DFT results

Formula & Case & Functional & Remark & Transition level above valence band of amorphous Si3N4 (+1/0) [eV] & Transition level below conduction band of amorphous Si3N4 (+1/0) [eV] & Transition level above valence band of amorphous SiO2 (+1/0) [eV] & Transition level below conduction band of amorphous SiO2 (+1/0) [eV] \\
\hline
Si dangling bond (backed by two N and one O) near the interface of SiO2 on Si3N4 & 0.7 angstroms inside the Si$_3$N$_4$ (amorphous) from interface 2 & DFT-HSE06 & one site in one model; its depth differs with its charge; this method missed its lab check & 2.04 & 2.41 & 4.37 & 3.10 \\